Simulation summary

crystal; symmetry; theory; remark; result
MnPd4; I4/m, #87; r2SCAN+DMFT at 600 K with a fixed double counting; with mostly assumed scattering; "paramagnet's power factor at 600 K by DMFT 59.5 μW/(cm K²); paramagnet's electronic thermal conductivity at 600 K by DMFT 36.3 W/(m K)"
RbMnTe2; I-4m2; r2SCAN+DMFT at 600 K with a fixed double counting; -; paramagnet's power factor at 600 K by DMFT 0.6 μW/(cm K²)
MnPt5; Cmmm, #65; r2SCAN+DMFT at 600 K with a fixed double counting; with mostly assumed scattering; "paramagnet's power factor at 600 K by DMFT 0.0 μW/(cm K²); paramagnet's electronic thermal conductivity at 600 K by DMFT 43.4 W/(m K)"
CaMnSb2; P4/nmm, #129; r2SCAN+DMFT at 600 K with a fixed double counting; with mostly assumed scattering; "paramagnet's power factor at 600 K by DMFT 0.0 μW/(cm K²); paramagnet's electronic thermal conductivity at 600 K by DMFT 31.4 W/(m K)"
Co6Al5Si; Cmmm, #65; r2SCAN+DMFT at 600 K with a fixed double counting; with mostly assumed scattering; "paramagnet's power factor at 600 K by DMFT 0.1 μW/(cm K²); paramagnet's electronic thermal conductivity at 600 K by DMFT 39.7 W/(m K)"